Calculated properties

Crystal & Symmetry & Case & Method & Remark & Result \\
\hline
Au & Fm-3m & Mo on Au's site at the intrinsic stacking fault on (111) & r²SCAN & not checked against measurements & segregation energy at the site closest to the fault plane (negative = bound) 0.077 eV; minimum segregation energy among sites near the fault, negative if attractive 0.007 eV \\
cod adlayer on Ru(0001) & - & 1.02 nm² cell, cod: 1,5-cyclooctadiene & rev-vdW-DF2 & not checked against measurements & adsorption energy per adsorbate averaged over the adlayer, 1.0 per square nanometre, negative if bound -2.36 eV; adsorption energy per adsorbate averaged over the adlayer, 2.0 per square nanometre, negative if bound -1.89 eV; adsorption energy per adsorbate averaged over the adlayer, 2.9 per square nanometre, negative if bound -1.69 eV; adsorption energy per adsorbate averaged over the adlayer, 3.9 per square nanometre, negative if bound -1.11 eV \\
amorphous Al$_{2}$O$_{3}$ with 7.2 OH/nm² & - & reaction O-H* + Si2H6 → O-SiH2(SiH3)* + H2, slab cell with a surface area of 1.11 nm² & rev-vdW-DF2//r²SCAN+rVV10 & r2SCAN+rVV10 missed its lab check on barriers; includes a surface proton's move; one patch of a glass that a learned potential made; the slab has a lower form & reaction barrier from the adsorbed state 1.00 eV \\
wurtzite Al0.67Sc0.33N with La on 16.7% of the cation sites & - & stress-free, one quasi-random Al24Sc16La8N48 cell & r²SCAN & - & static k value perpendicular to the c-axis at fixed strain 13.49; static k value along c at fixed strain 16.84 \\
Ge-I & - & substitutional cobalt impurity, energetically preferred configuration in each charge state & HSEsol & - & lowest principal value of the force dipole tensor at defect charge q = -1, Fermi level at the top of the valence band (positive when it dilates the crystal) -5.7 eV; second-largest principal value of the elastic dipole tensor P$_{ij}$ at q = -1 with the Fermi level at the valence band edge (positive sign for expansion) 0.7 eV; most positive principal value of the elastic dipole tensor for charge state -1, Fermi level pinned at the VBM (positive for an expansive defect) 0.7 eV \\
amorphous HfO2 with 6.7 OH per nm² & - & recoil ejection of OH from the surface, OH with 1 O-Hf bond to the surface given a translational kick straight out along the normal, its O starting 0.54 Å under the highest atom, in a 1.19 nm² cell at 0 K & r²SCAN molecular dynamics & not checked against measurements; a learned potential made the glass & estimated outward kinetic energy of the ejected OH after a recoil of 6.675 eV 0.12 eV; estimated outward kinetic energy of the ejected OH after a recoil of 7.168 eV 0.61 eV; estimated outward kinetic energy of the ejected OH after a recoil of 8.601 eV 1.93 eV \\
bixbyite In$_{2}$O$_{3}$ & - & substitutional yttrium on the indium site, charge +1, spin 1/2, on the In site with 6 O at a mean 2.19 Å, about C2 symmetry, nucleus: In with 6 O at 2.16 to 2.24 Å, 2.24 Å from the atom with the most spin, mean of 2 alike & DD-PBE0 on HSE06 geometries & the isotropic part lacks core polarization & indium-115 isotropic HFC constant -51.6 MHz; ¹¹⁵In dipolar hyperfine coupling T (A∥ = A$_{iso}$ + 2T) -1.04 MHz \\
a-In–Ga–Zn–O with cation ratio In:Ga:Zn = 2:1:1 & - & O atom (bonded to 1 In, 1 Ga and 1 Zn at 1.81 to 2.06 Å), melt-quench model no. 2, without defects & r²SCAN with semicore states & such values missed their lab check; a learned potential made the glass & electric quadrupole coupling constant C_Q of the O-17 nucleus 4.05 MHz \\